DFT results

## GaKH2 [Cmcm, no. 63]
PBEsol0 results
theoretical band-gap energy: 2.51 eV

## CdCaNaP [F-43m, no. 216]
GGA-PBEsol results
theoretical band-gap energy: 0.17 eV

## Y2Se2S [P-1, no. 2]
r2SCAN+D3(BJ) results
remark: doubtful: it includes the strain energy of another functional's geometry
ΔH_mix relative to Y2Se3 (C2/m) and Y2S3 (C2/m): -1.744 meV/atom

## Fe2TbB2 [I4/mmm, no. 139]
MACE-MPA-0 (machine-learned potential) results
lowest ω_opt(Γ) (< 0 if imaginary): 119.5 cm⁻¹

## Rh2RuTi [P4/mmm, no. 123], with the lattice vectors of TiRuNi2
GGA-PBEsol results
electron-phonon resistivity at 300 K: 11.0 μΩ·cm

## Y4O [Pm-3m, no. 221]
GGA-PBEsol results
polarization-averaged intraband plasma energy: 3.780 eV
direction-averaged ρλ: 11.28 10⁻¹⁶ Ω m²

## PdPt5Ge2Si [Amm2, no. 38]
SevenNet-0 (machine-learned potential) results
remark: without LO-TO splitting
maximum zone-center phonon frequency (no LO-TO splitting): 335 cm⁻¹

## PdPtRhHf [Pmmm, no. 47]
SevenNet-l3i5 (machine-learned potential) results
heat of formation: -0.93 eV per atom

## Mg2Be4S3Se3 [P3m1]
HSE results
lowest ω_opt(Γ) (< 0 if imaginary): 37.85 cm⁻¹

## WC-type ZrSe [P-6m2]
HSE results
remark: doubtful: it includes the strain energy of another functional's geometry
heat of formation: -1.58 eV per atom

## HfZrGe2O8 [I-4m2]
PET-MAD-S 1.6 (machine-learned potential) results
cell volume per atom: 11.7 Å³/atom

## CaPtAl2 [R3m]
HSE results
theoretical band-gap energy: 0.00 eV